Calculated properties

unsupported 8-cation-layer slab model of the (01-12) surface of α-Al2O3 (corundum, R-3c), 1 adsorbed H2O per face per 24 Å² surface unit cell, indices based on a 4.8 × 4.8 × 13.0 Å unit cell by LDA on r²SCAN+rVV10 geometries (remark: not checked against measurements) → formation energy from bulk corundum (α, R-3c) and free H2O molecules at 0 K 140.5 meV per cation